Computed values

amorphous InGaZnO4 of low density (5.53 g/cm³), O atom (bonded to 1 In, 2 Ga and 1 Zn; 3.14 Å from the defect) at interstitial H (charge -1; as H on metal; nearest metals Zn at 1.7 Å, Ga at 1.8 Å, Zn at 2.2 Å, Ga at 2.9 Å and Ga at 3.1 Å) | LAK on r2SCAN geometries (remark: such values missed their lab check; a learned potential made the glass; usually not the lowest form at this charge) | oxygen-17 quadrupolar coupling C_Q 2.69 MHz